First-principles data

Hf$_6$FeSn$_2$ (P$\bar{6}$2m, hexagonal); r²SCAN; modulus of the Fe atomic spin moment with SO coupling: 1.43 μB; net spin magnetic moment including spin–orbit interaction: 1.15 μB per formula unit